First-principles data

According to DFT-PBEsol, RbLa2TlSe4 in P-6m2, #187 (at the lattice parameters of RbY2TlSe4) has a frequency of the lowest Γ-point optical mode (negative values denote imaginary frequencies) of 40.93 cm^-1, a direction-averaged optical dielectric constant of 7.244, an isotropically averaged refractive index n(λ → ∞) of 2.691 and an optical birefringence (extraordinary minus ordinary) of -0.157.
According to DFT-HSE06, YInSe3 in R3c, #161 has a calculated bandgap of 1.7 eV.
At the DFT-r2SCAN level, Li2NaInCl6 in R3, #146 (-2.4% biaxial (10-10) strain at constant perpendicular cell length) shows a frequency of the lowest Γ-point optical mode (negative values denote imaginary frequencies) of 95.04 cm^-1.
According to DFT-PBEsol, Na2HfBr6 in C2/m, #12 (remark: without LO-TO splitting) has a maximum zone-center phonon frequency (no LO-TO splitting) of 198 cm^-1.